Computed values

Within harmonic transition-state theory on rev-vdW-DF2, MoOCl2(a) → MoOCl(a) + Cl(a) on the Mo(111) facet (remark: this method missed its lab check on barriers) is found to have a lg(k_fwd/s⁻¹) at 200 °C of 9.8, a lg(k_fwd/s⁻¹) at 300 °C of 10.3, a lg(k_fwd/s⁻¹) at 400 °C of 10.7 and a log10 of the backward rate constant in site⁻¹ s⁻¹ at 300 °C and unit coverages of 8.5.

the reaction CH3O* → CH3* + O* on Ru(10-15) was studied in harmonic transition-state theory on r2SCAN+rVV10//rev-vdW-DF2 (remark: the same calculation in rev-vdW-DF2 missed its lab check on barriers), where its lg(k_fwd/s⁻¹) at 200 °C equals -2.0, its lg(k_fwd/s⁻¹) at 300 °C equals 0.6, its lg(k_fwd/s⁻¹) at 400 °C equals 2.5 and its log10 of the backward rate constant in site⁻¹ s⁻¹ at 300 °C and unit coverages equals -9.2.

Within harmonic transition-state theory on optB88-vdW//rev-vdW-DF2, CH3_ad → CH2_ad + H_ad on Rh(111) with a pre-existing CH3 adlayer of density 7.9 nm⁻² (1.01 nm² cell) (remark: the same calculation in rev-vdW-DF2 missed its lab check on clean surfaces' barriers; the layer rearranges into a higher form than its reference, and a lower one may exist; the search may have missed a lower arrangement of the layer) is found to have a lg(k_fwd/s⁻¹) at 200 °C of 8.4, a lg(k_fwd/s⁻¹) at 300 °C of 9.2, a lg(k_fwd/s⁻¹) at 400 °C of 9.8 and a log10 of the backward rate constant in site⁻¹ s⁻¹ at 300 °C and unit coverages of 10.6.